Computed values

Calculations on CsF7NiZr in Cmcm with r²SCAN yield a net magnetization of 0.2 μB per atom.

Calculations on D022 Pd3V in I4/mmm (ε_biax = +2.4% in the (001) plane, all other strains zero) with PBE yield a net magnetization of 0.2 μB per atom.

Calculations on BePb2SrTi in P4/nmm ((001) biaxial strain, ε = -0.75%) with MS2 (remark: doubtful) yield a net magnetization of 0.4 μB per atom.

Calculations on Fe2PtPd in P4/mmm with LDA yield a net magnetization of 1.6 μB per atom.

Calculations on Fe4Co4CN in P4/mmm with HSE06 yield a net magnetization of 1.9 μB per atom.

Calculations on Ni5Pt in Pmmm with PBEsol yield a net magnetization of 0.6 μB per atom.

With HSE03, we obtain for Mn2O3 in R-3c (ferromagnetic configuration) (remark: doubtful: a missing or small moment may come from starting with too little spin, or none) a net magnetization of 0.8 μB per atom.

Calculations on CrHf2N3 in P-3m1 ((0001) biaxial strain, ε = +3%) with PBE yield a net magnetization of 0.3 μB per atom.

Calculations on MnNaO2 in P-1 with r²SCAN yield a net magnetization of 0.0 μB per atom.

Calculations on Cs2CuF6 in Fm-3m (-1.5% biaxial strain in the (001) plane) with PW91 yield a net magnetization of 0.1 μB per atom.

With PBE+U, we obtain for CdMnO2 in C2/m (+1.6% uniaxial strain along [100], other dimensions held) a net magnetization of 0.0 μB per atom.

Calculations on S2Se2VW in P3m1 ((0001) biaxial strain, ε = +2%) with LDA yield a net magnetization of 0.1 μB per atom.

With PBEsol, we obtain for CsMo2O8V in P-3m1 (under an applied pressure of 4 GPa) a net magnetization of 0.2 μB per atom.

Calculations on BaHfO6Ti2 in R32 with PW91 yield a net magnetization of 0.2 μB per atom.

Calculations on CoAgAl2 in P4/mmm with r²SCAN yield a net magnetization of 0.2 μB per atom.

Calculations on FeNi3 in P2/m with r²SCAN yield a net magnetization of 1.2 μB per atom. In the lab, FeNi3 (Cu3Au type, Pm-3m) shows a saturation moment per atom of 1.2 μB (0 K, ordered state).